Formula, Space group, Case, Functional, Remark, Result
Ni2GeO4, Fd-3m, "Cu substituting for Ge, 1 in 8", r2SCAN+rVV10, doubtful, net spin moment of the cell 29 μB; largest spin moment on one atom 1.669 μB
Ti2Si2MoC5, R3m, "neutral Ti-on-Si antisite (site 2 of 2), 40-atom cell, from the pure elements", DFT-LDA, doubtful: it includes the strain energy of another functional's geometry, formation energy 0.1 eV
ScRuIn, I4mm, -, r2SCAN+D3(BJ), doubtful: the gap is so narrow that the bands may be inverted, hole mass (harmonic mean over directions) 0.378 m_e
NiAs-type AlP, P63/mmc, -, HSE, -, density of states within about 0.4 eV of the Fermi level 0.114 states/eV per atom
AgSbS3, C2/m, -, PET-OMat-S (machine-learned potential), -, elastic Debye temperature 186.9 K
Ga7Te10, R32, "Ag replacing Ga (AgGa) (site 1 of 3), 1 out of 14", PBEsol0, -, calculated widest gap near the Fermi level 0.971 eV; net spin moment of the cell 0.000 μB; largest spin moment on one atom 0.191 μB
Gd2CuS2Te2O14, P-1, -, HSE, -, calculated gap between filled and empty levels 4.072 eV; largest spin moment on one atom 6.936 μB
Zn2WO4(001) slab, C2/c, 4.3-Å-thick slab, r²SCAN, "doubtful: the cells may differ in a second way, such as a distortion that only some of them made, so their differences needn't come from the stated change", electron affinity 4.1 eV
Y4HfN5, I4/m, -, optPBE-vdW, doubtful: it includes the strain energy of another functional's geometry, formation energy -1.9 eV/atom
Nb2CN, P-6m2, "(11-20) surface, 7.5 Å film", HSE, doubtful: it includes the strain energy of another functional's geometry, surface energy 3.2 J/m2
TaNb2Ge2(100) slab, P4/mbm, 10.2-Å-thick slab, HSE, doubtful: it includes the strain energy of another functional's geometry, surface energy 2.3 J/m2
Ni9Zn2Sb, P4/mmm, -, SOGGA, -, density of states within about 0.4 eV of the Fermi level 1.082 states/eV per atom; spin polarisation near the Fermi level -30.53 %; largest spin moment on one atom 0.422 μB
MgRu2Al3, -, "(110) surface slab, ≈9-Å-thick layer with the outermost Al substituted by In, indices in the ordered crystal's lattice basis", r²SCAN, -, work function 4.3 eV
Zr2Co3Si4(110) slab, Cmce, 9.6-Å-thick slab, r2SCAN+rVV10, doubtful: it includes the strain energy of another functional's geometry, surface energy 2.6 J/m2
LiSrAs(010) slab, Pnma, 11.2-Å-thick slab, HSE, -, surface energy 0.7 J/m2
AgHS, C2/m, "neutral H monovacancy (VH), calculated in a cell of 24 atoms", SCAN, -, calculated widest gap near the Fermi level 0.852 eV; calculated gap between filled and empty levels 0.000 eV